{"formula": "Al3Y3In2N8", "sg": "Pm, no. 6", "xc": "PET-OMat-S (machine-learned potential)", "lowest optical phonon at the zone centre (negative if imaginary) [cm⁻¹]": 82.84}
{"formula": "Be3HgO4", "sg": "Amm2", "xc": "MACE-MPA-0 (machine-learned potential)", "lowest optical phonon at the zone centre (negative if imaginary) [cm⁻¹]": -157.1}